Calculated properties

r2SCAN+D3(BJ) gives KIn2CSb (P4mm) ((001) in-plane biaxial strain of -1.5%) (remark: doubtful) a DOS near EF (about ±0.2 eV) of 0.259 states/eV per atom.

r²SCAN predicts that C15 ZrZn2 (Fd-3m) has a DOS near EF (about ±0.2 eV) of 1.210 states/eV per atom.

GGA-PBE predicts that NbAl (C2/m) has a DOS near EF (about ±0.2 eV) of 0.653 states/eV per atom.

LDA gives SnPtSe4 (P-3m1) (under uniaxial strain of +1.5% in the [11-20] direction) a DOS near EF (about ±0.2 eV) of 0.204 states/eV per atom.

GGA-PBEsol gives CaAl2 (I4/mmm) (on the lattice of CaCd2) (remark: doubtful) a DOS near EF (about ±0.2 eV) of 0.453 states/eV per atom.

GGA-PBEsol predicts that Mo2GeSi3 (Amm2) has a DOS near EF (about ±0.2 eV) of 0.098 states/eV per atom.

GGA-PBEsol predicts that CrGe2S3 (Immm) (under uniaxial strain of +1.2% in the [001] direction) has a DOS near EF (about ±0.2 eV) of 0.263 states/eV per atom, an electron spin polarization in an energy window around EF of 99.30 %, a maximum atom-resolved spin moment of 3.495 Bohr magnetons, an E(ε) − E(0) of 0.536 meV per atom and a uniaxial stress (+ tensile, − compressive) of 0.890 GPa.

GGA-PBEsol predicts that Cu2CdSn (P-6m2) (+1.2% biaxial strain in the (11-20) plane) has a DOS near EF (about ±0.2 eV) of 0.433 states/eV per atom, an average Fermi velocity of 9.885 10⁵ m/s and an average in-plane stress (tensile positive) of 0.535 GPa.

GGA-PBEsol gives CoPtNi2Al4 (I4/mmm) ((001) in-plane biaxial strain of -1%) a DOS near EF (about ±0.2 eV) of 0.531 states/eV per atom, an electron spin polarization in an energy window around EF of -23.31 % and a maximum atom-resolved spin moment of 0.729 Bohr magnetons.

WC gives ZrPtNi2Si4 (Pm) (at 16 gigapascals) a DOS near EF (about ±0.2 eV) of 0.281 states/eV per atom.

LDA predicts that TeSe3 (P4/mmm) (remark: doubtful) has a DOS near EF (about ±0.2 eV) of 0.489 states/eV per atom.

GGA-PBE predicts that RuCoPtSi6 (Imm2) (+1% biaxial (100) strain at constant perpendicular cell length) has a DOS near EF (about ±0.2 eV) of 0.386 states/eV per atom, an E(ε) − E(0) of 3.129 meV per atom and an average in-plane stress (tensile positive) of 3.421 GPa.

GGA-PBE gives Ti3VSi4 (Pmmm) a DOS near EF (about ±0.2 eV) of 0.647 states/eV per atom.

GGA-PBEsol predicts that Mn3PtNi2Sb3 (P3m1) has a DOS near EF (about ±0.2 eV) of 0.248 states/eV per atom, an electron spin polarization in an energy window around EF of 91.96 % and a maximum atom-resolved spin moment of 3.603 Bohr magnetons.

r²SCAN gives CaHgGeSb2 (P-6m2) (-1.6% biaxial strain in the (0001) plane) a DOS near EF (about ±0.2 eV) of 0.450 states/eV per atom, an E(ε) − E(0) of -3.083 meV per atom and an average in-plane stress (tensile positive) of 0.194 GPa.

r²SCAN predicts that MnSnSe3 (R3) (+2% strain along the [0001] axis, no transverse cell relaxation) has a DOS near EF (about ±0.2 eV) of 0.421 states/eV per atom, an electron spin polarization in an energy window around EF of 39.40 % and a maximum atom-resolved spin moment of 4.287 Bohr magnetons.